compound; case; functional; remark; result
clean zincblende ZnS(110); etch step HF(g) → F (on 1 Zn) + H (on 1 S), with the surface's Zn-S parted (HF splitting its H-F bond, starting over Zn and S), 1.22 nm² surface cell; ωB97M-V//r2SCAN+rVV10; "not checked against measurements; the product is barely a minimum"; reaction energy (from the separated reactants to the product) 0.43 eV
cubic Y₂O₃; Ca_Y-Ge_Y associate, charge 0, on the Y site with 6 O at 2.25 to 2.33 Å, atom: O with 1 Ge at 1.80 Å, 2 Y at 2.48 Å and 1 Ca at 2.62 Å, 1.8 Å from the defect; r²SCAN; -; "Bader charge of O (ground state) -1.38 e; change in the Bader charge of O (from the perfect crystal) 0.09 e"